DFT results

A neutral lead vacancy (VPb) (site 4 of 4) in ordered Pb$_2$SnSe$_{1.5}$Te$_{1.5}$ (space group No. 1) (24-atom cell, μ$_i$ = μ$_i$(pure element)) was studied in vdW-DF3-opt1 (remark: doubtful: it includes the strain energy of another functional's geometry), where its formation enthalpy equals 1.85 eV.